Computed values

Crystal & Symmetry & System & Theory & Indium-115 quadrupole coupling constant eQV_zz/h [MHz] & ∫(ρ↑ − ρ↓) dV over the atom's Voronoi cell [electrons] \\
\hline
bixbyite indium sesquioxide & Ia-3 & Pd atom occupying an In lattice site, charge 0, spin 1/2, on the In site with 6 O at a mean 2.18 Å, about Ci symmetry, nucleus: In with 6 O at 2.14 to 2.24 Å, 3.35 Å from the atom with the most spin, mean of 2 alike, the lower in axial coupling's size of 2 such & PBEsol on HSE06 geometries & 142 & 0.000 \\